Computed values

Compound & Space group & Case & Theory & Remark & Result \\
\hline
HfZrO$_{4}$ & Pc & Cu atom occupying a Hf lattice site, polar orthorhombic phase, Hf and Zr in alternate (001) planes, charge +2, spin 3/2, about C1 symmetry, nucleus: O with 1 Hf at 2.04 Å, 1 Zr at 2.15 Å and 1 O at 2.31 Å, 2.88 Å from the atom with the most spin & HSE06 hybrid DFT & a lower, rearranged state exists & isotropic ¹⁷O hyperfine constant A$_{iso}$ -14.4 MHz; electron–nuclear dipolar coupling constant T for ¹⁷O (A∥ = A$_{iso}$ + 2T) -37.0 MHz; C$_{Q}$(¹⁷O) -11.9 MHz; asymmetry parameter η 0.32; spin density integrated over the atom's Voronoi cell 0.712 electrons; PAW-sphere s spin population of the atom 0.010 electrons \\
hydroxylated α-cristobalite SiO$_{2}$(101) (single silanols, 4.9 OH/nm²) & - & O atom (in C2H8AlHfO3; bonded to H and Hf; accepting an H bond from O) of the adsorbed product of the step Hf-O-H* + AlMe3 → Hf-O-AlMe2* + CH4 (earlier: HfCl4 binds at O-H and loses Cl as HCl, then H2O replaces the grafted group's Cl with OH, releasing HCl (three times)), 0.61 nm⁻² coverage & r2SCAN ΔSCF on r2SCAN+rVV10 geometries & not checked against measurements; the product may have lower forms & ΔBE(O 1s) vs. gas-phase H$_{2}$O (reference O bonded to 2 H) -1.96 eV; O 1s XPS shift due to initial-state effects, relative to O with 2 bonded H neighbors in H$_{2}$O vapor 0.60 eV; screening term in ΔE$_{B}$(O 1s) relative to O bound to 2 H in H$_{2}$O(g) -2.56 eV \\
ligand-exchange pathway from Ir(CH$_{2}$CHCH$_{2}$)(CO)$_{3}$ + AlH$_{3}$ to IrH(CO)$_{3}$ + AlH$_{2}$(CH$_{2}$CHCH$_{2}$) in the gas phase & - & - & r2SCAN-D4//ωB97X-D3(BJ) & not checked against measurements & ΔH‡(298 K) relative to separated reactants on the singlet surface -1.9 kJ/mol \\
rutile SnO$_{2}$ & - & F atom occupying an O lattice site, defects of charge +1 at 1 × 10²⁰ cm⁻³, no scattering by free electrons or holes & PBEsol (partly with r2SCAN force constants) + T-matrix and Boltzmann transport & the same calculation in r2SCAN missed its lab check on dopants that give free carriers; the defect's scattering is probably a little low & κ$_{L}$ (⊥ c, 300 K) 30.6 W/mK; c-axis lattice thermal conductivity κ$_{L}$ at room temperature 44.5 W/mK \\
hydrogenated amorphous silicon carbonitride (a-SiCN:H, 21 at.% H, Si$_{46}$N$_{32}$C$_{26}$H$_{28}$ cell) & - & reaction Si-N + HF → Si-F + H-N of one molecule with one Si-N bond, for one 1.79 Å Si–N linkage singled out for a low-lying reaction product, its attacked Si joined to 1 H and 3 N and its outgoing N bridging 3 Si at 89° and 120° to the linkage & transition-state theory on r2SCAN+rVV10 & not checked against measurements; the glass is a bond-switching model; this glass's gap and easiest reactions may be those of defects; may be several orders of magnitude too high; the highest of 2 saddles; no tunnelling or back reaction & log₁₀ k (k in s⁻¹, from the reactant complex, 25 °C) -0.8; reaction rate per bond at 25 °C in equilibrium with a gas reservoir at 1 bar (log10 of the value in s⁻¹) -0.8 \\
polar orthorhombic (Pca21) ZrO2 with C on 3.12% of the cation sites & - & stress-free, one quasi-random Zr31CO64 cell & DFT (PBEsol) & not checked against measurements & cell length a 5.255 Å; lattice parameter b 5.057 Å; lattice parameter c 5.073 Å \\
AlN (wurtzite), Hf content 12.5% of cation sites, compensating cation vacancies 4.17% of cation sites & - & zero stress, single Al$_{40}$Hf$_{6}$N$_{48}$ SQS, homogeneous polarization switching via the nonpolar h-BN-like phase & HSE06 on r2SCAN+rVV10 geometries & - & calculated bandgap (at the transition state) 3.69 eV \\
amorphous oxide with a metal composition of In:Ga:Zn = 2:1:3 & - & O atom (bonded to 3 In and 1 Ga; 3.94 Å from the defect) at an O vacancy holding one H (charge -1; as H on metal; the missing O was bonded to 2 In and 1 Zn; nearest metals Zn at 1.8 Å, In at 2.1 Å, In at 2.3 Å, In at 3.3 Å and In at 3.4 Å) & r2SCAN meta-GGA & not checked against measurements; a learned potential made the glass; metals trap two of the electrons, and in HSE06 such forms are almost never as stable as charge +1; includes a lasting rearrangement of the glass; without the cell's charged background, about 0.2 eV higher per unit of positive charge; with the core hole its sign may differ & initial-state O 1s binding energy relative to the average for oxygen in the defect-free film -0.17 eV; initial-state chemical shift of the O 1s XPS binding energy from the same atom's defect-free value 0.05 eV \\
gas-phase dissociation AcOnBu⁻ (in loosely held pieces) → CH3CH2CH2CH2O + CH3CO⁻ & - & parent molecule: butyl acetate & ωB97M-V//ωB97X-D3(BJ) & not checked against measurements; the ion is at best metastable & dissociation energy at 0 K 3.56 eV \\
amorphous oxide with a metal composition of In:Ga:Zn = 1:1:4 & - & Zn atom (bonded to 4 O; 3.87 Å from the defect) (the higher in coupling of 2 such) at an O vacancy holding two H (charge 0; as two H on metals; the missing O was bonded to 1 Ga and 2 Zn; nearest metals Zn at 1.8 Å, Zn at 1.9 Å, Ga at 2.4 Å, Zn at 3.3 Å and Ga at 3.3 Å) & HSE06 on r2SCAN geometries & such values missed their lab check; a learned potential made the glass & nuclear quadrupole coupling constant C_Q of ⁶⁷Zn 23.0 MHz \\
TiTaN2 & I41/amd & Cu on Ta's site, an ordered alloy & PBEsol on r2SCAN geometries & not checked against measurements & Cu impurity formation energy, referenced to bulk Cu and bulk Ta 2.98 eV \\
SiI$_{4}$ on δ-Ni$_{2}$Si(100), Ni-terminated, in the b < a < c axis setting & - & - & rev-vdW-DF2 & some starts fell apart, so it may be short-lived & shortest adsorbate-to-substrate I–Ni bond distance 2.50 Å; longest I–Si bond in the adsorbed species 2.56 Å \\
pristine Ru(0001) & - & reaction MoO2Cl2 → MoO2Cl* + Cl* at a full inhibitor layer of 3-hexyne (bound by hexyne → C6H9* + ½ H2; 3.2 per nm²), less one molecule per cell,, surface cell area 1.57 nm², p = 10 Pa & transition-state theory on r2SCAN+rVV10 & not checked against measurements; from a constrained structure, not a true saddle; the top may be a constrained point on the way into the layer; with estimated vibrations & log10 of the prefactor of the reaction from the adsorbed state in s⁻¹ at 400 °C 12.6; log10 of the first-order rate constant for reaction of the adsorbed species, in s⁻¹, at 400 °C 13.0; log10(k$_{rev}$/s⁻¹) at 400 °C -2.7; log10 of the reactive uptake coefficient at 400 °C -0.4 \\
W(110), with half a layer of O in threefold hollows (2×1) & - & reaction Hf(NMe2)4 → C8H23HfN4* + H* (by C-H scission, on the surface's metal atoms; Hf(NMe2)4 = tetrakis(dimethylamido)hafnium), 1.13 nm² cell, gas at 10 Pa & transition-state theory on rev-vdW-DF2//r2SCAN+rVV10 & this method missed its lab check on sticking probabilities; assumes that the H is carried off; the adsorbed molecule has a nearly broken bond; with estimated vibrations & log10(net TOF / s⁻¹) at 150 °C, without competing reactions 4.1; log10(net TOF / s⁻¹) at 250 °C, without competing reactions 4.1; log10(net TOF / s⁻¹) at 350 °C, without competing reactions 4.0; log10(net TOF / s⁻¹) at 450 °C, without competing reactions 4.0 \\
bare β-Ga2O3(010) & - & reaction SiMe3(NMe2) → SiMe3* + NMe2* (dissociative adsorption), 1.37 nm² cell & rev-vdW-DF2//r2SCAN+rVV10 & r2SCAN+rVV10 missed its lab check on barriers & E$_{a}$ (relative to the adsorbed state) 0.76 eV; relative energy of the transition state (zero = separated reactants) -1.00 eV; reverse activation energy 2.01 eV \\
gas-phase dissociative electron attachment e⁻ + ZnEt(nPr) → ZnEt + nPr⁻ & - & - & ωB97M-V//ωB97X-D3(BJ) & not checked against measurements & thermodynamic energy threshold E$_{thr}$ at 0 K 2.93 eV \\
N DB with two Si back bonds and one Ga back bond near the Si$_{3}$N$_{4}$/GaN interfaces on the polar faces & - & 1.3 Å into the amorphous Si3N4 from interface 1, the Ga face, (0001), of GaN against Si3N4, total charge 0, reaction: N-H + H′2 → N-H′ + HH′ & RPBE & one path at one site in one model; an end point may not be fully relaxed; the path dips below its end; not checked against measurements & total-energy change from initial to final state 0.00 eV \\
bare NiSi(010), in the setting Pnma, whose b is the shortest axis & - & C atom (bonded to 3 H and N; one of 2 alike) of intact adsorbed HNMe2, coverage 0.89 per nm² & r2SCAN ΔSCF on r2SCAN+rVV10 geometries & not checked against measurements; the thin slab distorts; the surface is metastable, as it has a lower form & core-level C 1s binding-energy shift (relative to C bonded to 3 H and N in gaseous HNMe2, after adding the adsorbate-free surface's work function) -0.34 eV; initial-state part of the C 1s shift (relative to C bonded to 3 H and N in gaseous HNMe2, after adding the adsorbate-free surface's work function) 2.06 eV; final-state (screening) part of the C 1s shift (relative to C bonded to 3 H and N in gaseous HNMe2, after adding the adsorbate-free surface's work function) -2.40 eV \\
single-layer MoS$_{2}$ after substitution of 2.9 S/nm² by Cl & - & reaction S(surface) + HCl(g) + 1/2 H2(g) → Cl(surface) + H2S(g), 1.40 nm² surface cell & r2SCAN+rVV10 & not checked against measurements & coverage-averaged reaction energy, 0 → this coverage 1.66 eV; average reaction energy from 1.4 per nm² to this coverage 1.63 eV \\
aqueous [Ag(C3H4N2)(OH)] & - & linear, singlet, ligand bound by 1 ring N, protonated at ring N; ligand, in any protonation state: pyrazole & ωB97M-V/SMD//B3LYP-D4 with 12 explicit outer waters & - & total charge on the outer waters from IAO population analysis -0.14 e \\
beta-Si$_{3}$N$_{4}$ & - & N-on-Si antisite defect, total spin moment of 1 μB in the +2 charge state and 0 μB in the +1 charge state & HSE06 hybrid DFT & a lower electronic state was found; one vibration describes it poorly; such barriers missed their lab check, and real ones can be far lower & E$_{b}$,p (classical, CC diagram, q = +1 before capture) 0.55 eV \\
H-covered 3C-SiC(001)-2×1 & - & band of the Si-H stretch of SiH bonded to two C and Si (2 modes per cell) at the reacting site before the step CH3(g) + H* → CH4(g) (at a surface Si atom), cell area 1.5 nm² & r2SCAN+rVV10 & - & ⟨d⟩ of the stretching bonds 1.485 Å; longitudinal interatomic force constant (Cartesian IFC) of the bond 16.4 eV/Å² \\
isolated neutral He–Cl diatomic system & - & pair energy minus the sum of the isolated-atom energies, lowest state found & scalar-relativistic MP2 & not checked against measurements & E$_{int}$ at R = 1.2 Å 6.185 eV; E$_{int}$ at R = 1.3 Å 4.432 eV; E$_{int}$ at R = 1.4 Å 3.169 eV; E$_{int}$ at R = 1.5 Å 2.257 eV; E$_{int}$ at R = 1.6 Å 1.598 eV; E$_{int}$ at R = 1.8 Å 0.782 eV \\
monoclinic HfO2 & P21/c & Zr on Hf's site, charge -1, spin 1/2, about C1 symmetry, nucleus: Zr with 7 O at 2.11 to 2.30 Å, part of the defect and with the most spin & r2SCAN on HSE06 geometries & - & spin density integrated over the atom's Voronoi cell 0.384 electrons \\